First-principles data

1. orthorhombic Pt3Fe2(010) (space group Fdd2), 12.9 Å film: r2SCAN meta-GGA calculated band gap 0.0 eV
2. TiCo2Al2, (100) film, about 11 Å thick, with Ru for the outermost Al: EV93 calculated band gap 0.0 eV
3. tetragonal BiNbZr2(110) (space group P4/mmm), 10.4 Å film: HSE06 hybrid DFT calculated band gap 0.0 eV
4. monoclinic In2Cu3Pd4 (space group C2/m): HSEsol calculated band gap 0.0 eV
5. monoclinic CuAu4Pd3(010) (space group C2/m), 8.0 Å film: HISS calculated band gap 0.0 eV
6. tetragonal Pt8Mg(110) (space group I4/mmm), 5.9 Å film: HSE06 hybrid DFT calculated band gap 0.0 eV
7. orthorhombic Y2ZnGeN4 (space group Fmm2): HSE06 hybrid DFT calculated band gap 1.9 eV
8. monoclinic Ga5NPAs3(010) (space group Cm), 5.7 Å film: HSE06 hybrid DFT calculated band gap 1.3 eV
9. monoclinic Bi2Ba2S5 (space group C2/m): HISS+SOC (remark: doubtful: the k-points may have missed a band edge, or a crossing of bands) calculated band gap 1.5 eV
10. tetragonal Sn6InRh4(100) (space group I-42m), 10.3 Å film: r2SCAN meta-GGA calculated band gap 0.0 eV
11. orthorhombic NiCdF4 (space group Cmmm): r2SCAN meta-GGA calculated band gap 2.7 eV
12. Cu2CdSiSe3Te (space group Cm), (010) surface, 4.1 Å film: DFT (PBEsol) calculated band gap 1.3 eV
13. Ca3IrAl3Si2, (10-10) film, about 12 Å thick (on the ordered crystal's own axes), with Ba for the outermost Ca: DFT (PBEsol) calculated band gap 0.0 eV
14. rhombohedral BiSr2I (space group R-3m): r2SCAN meta-GGA calculated band gap 1.4 eV
15. W6CoNi3Al6 (space group P-6): SOGGA calculated band gap 0.0 eV
16. tetragonal CuAgCs2Br6(100) (space group I4/mmm), 3.7 Å film: HISS+SOC calculated band gap 1.5 eV
17. CuIrS2 (space group R-3m), (11-20) surface, 14.3 Å film: OFR2 calculated band gap 0.3 eV
18. Zr2Pd4ZnAl (space group P-3m1), (10-10) surface, 3.7 Å film: HSE06 hybrid DFT calculated band gap 0.0 eV
19. Al2Zn3Mg2, film with its surfaces parallel to the (010) planes, about 10 Å thick (on the ordered crystal's own axes), with Cd for the outermost Mg: HISS calculated band gap 0.0 eV
20. tetragonal ZnCu2Br4(101) (space group I-42m), 14.9 Å film: DFT (PBEsol) calculated band gap 1.5 eV
21. orthorhombic Sn3Nb2(010) (space group Cmce), 10.1 Å film: HSE03 calculated band gap 0.0 eV
22. orthorhombic CuZr3N (space group Cmcm): r2SCAN meta-GGA calculated band gap 0.0 eV
23. tetragonal IrHf2 (space group I4/mmm): MVS calculated band gap 0.0 eV
24. Li2ZnSi (space group P63/mmc), (0001) surface, 8.1 Å film: HSE06 hybrid DFT calculated band gap 0.0 eV